DFT results

## interstitial C impurity at the (1 -4 0)/(-10 -2 7) asymmetric Σ51 boundary, 48.9°, in bcc Mo, site ranked 50 of 123 from the most stable by a learned potential, 0.81 solute atoms per nm²
r2SCAN meta-GGA results
remark: not checked against measurements
segregation energy from its most stable site in bulk Mo (negative if bound): -1.25 eV